Simulation summary

adsorbate-free Ir(111), Ta atom (bonded to 5 F, and to Ir of the surface) of intact adsorbed TaF5, areal coverage of 0.98 per square nanometer; r2SCAN+rVV10; length of the shortest tantalum–fluorine bond: 1.86 angstrom; longest Ta–F bond length: 2.01 angstrom; adsorbate–surface Ta–Ir bond length: 2.72 angstrom; vertical position with respect to the top non-H surface atom prior to adsorption: 2.7 angstrom